Simulation summary

compound	case	functional	remark	d(Co–C) at the transition state for the bond being cleaved [Å]	imaginary frequency of the transition state (magnitude, rigid slab) [1/cm]	net adsorbate charge at the transition state from Bader analysis [e]	E_ZPE(TS) − E_ZPE(IS) [eV]
the reaction CoCp(CO)2* → Co(CO)2* + (Cp)* on Co/Si-terminated CoSi(100) precovered with 14.1 Si per nm²	1.56 nm² cell	rev-vdW-DF2	the barrier may be too high, as the path starts above the reactants' lowest state; the surface itself rearranges; DFT didn't follow the whole path	2.00	74	-1.26	-0.06